Computed values

Crystal	Space group	Case	Theory	Remark	Result
orthorhombic AISe	-	(100) facet, 14.6 Å film	rev-vdW-DF2	-	IP 5.71 eV
Cd3HgZn3S7	R3m, No. 160	F_i^{0} center, 42-atom cell, from the pure elements	DFT (LDA)	doubtful: it includes the strain energy of another functional's geometry	defect formation enthalpy ΔHf -2.02 eV
ordered Hf0.5Ti0.5Br3	P-31m, No. 162	V_Br^{0} center, 24-atom cell, from the pure elements	DFT-r2SCAN	doubtful: it includes the strain energy of another functional's geometry	defect formation enthalpy ΔHf 3.11 eV
MnP-type WP	Pnma	(010) surface, 6.5 Å film	DFT-PBEsol	-	E_vac − EF 4.58 eV
BaNb7O9	P4/mmm, No. 123	-	optPBE-vdW	-	mean density of states in a window of roughly ±0.4 eV centred on EF 0.275 states/eV per atom
Ni7PtAl4	Pm	-	EAM (force field)	doubtful: it relaxed to a cell whose proportions differ from the given one's by over 8%	bulk elastic modulus 103 GPa
EuFCl	P4/nmm	(100) surface, 8.0 Å film	DFT-PBEsol	-	surface formation energy 0.50 J/m²
Hf6PtP2	P-62m, No. 189	(10-10) facet, 12.7 Å film	WC	-	mean density of states in a window of roughly ±0.2 eV centred on EF 0.898 states/eV per atom
Pt9Zn2Sn	P4/mmm, No. 123	-	r²SCAN+SOC	-	mean density of states in a window of roughly ±0.4 eV centred on EF 0.677 states/eV per atom
Na2ScO6I	R-3, No. 148	-	DFT-PBEsol	-	me* 0.73 mₑ
SrMgPdSi2	I-4m2, No. 119	(100) facet, 8.5 Å film	mBEEF	-	E_vac − EF 3.57 eV
Zr2TiRuN4	P21/m, No. 11	(100) facet, 10.2 Å film	DFT (LDA)	-	mean density of states in a window of roughly ±0.2 eV centred on EF 0.331 states/eV per atom
Ba2InTe4	P21/m, No. 11	-	SCAN+rVV10	doubtful: it includes the strain energy of another functional's geometry	E_f -1.28 eV atom⁻¹
KLiMnCl6	P312, No. 149	-	PBEsol+U	-	largest atomic spin magnetic moment 3.349 μB
Ti2Rh4Ni2B	I4/mmm, No. 139	Ti-site vanadium, 1 in 8	rev-vdW-DF2	doubtful: it includes the strain energy of another functional's geometry	substitution energy 1.52 eV
Hf3S2SeTe3	P31m	sheet, 1 layer	sX-LDA	doubtful: this k-mesh is coarse for a metal	electron affinity 4.99 eV
Ti3SiC	Pnma, No. 62	-	r²SCAN+D3(BJ)-ATM	-	calculated bandgap 0.00 eV
L12 TiPt3	-	Si_Pt center, 1 in 24	DFT-PBEsol	doubtful	mean density of states in a window of roughly ±0.4 eV centred on EF 0.930 states/eV per atom
MgRh2Si	P4/mmm, No. 123	-	DFT (LDA)	-	mean density of states in a window of roughly ±0.4 eV centred on EF 0.351 states/eV per atom
ordered La3AsSe0.5S1.5	C2/m, No. 12	S_i^{0} center, 36-atom cell	DFT-r2SCAN	-	maximum displacement of a host atom from its unrelaxed position 2.518 angstrom
AuCu4	I4/m	-	DFT (LDA)	doubtful: it includes the strain energy of another functional's geometry	E_f 0.01 eV atom⁻¹
HfSnSSe3	P2/m, No. 10	Sb_Sn center (next to 2 S and 4 Se), 1 in 4	rev-vdW-DF2	-	mean density of states in a window of roughly ±0.4 eV centred on EF 0.301 states/eV per atom
YAgHfS4	Imma	neutral S-on-Hf antisite, 28-atom cell	DFT-HSE06	-	calculated width of the largest electronic gap close to EF 1.114 eV; calculated ε(lowest unoccupied) − ε(highest occupied) 1.114 eV
GeO2 (germanium(IV) oxide)	I-4, No. 82	N_O center (site 2 of 2), 1 in 24	DFT-r2SCAN	-	total spin magnetic moment of the cell 1 μB; largest atomic spin magnetic moment 0.697 μB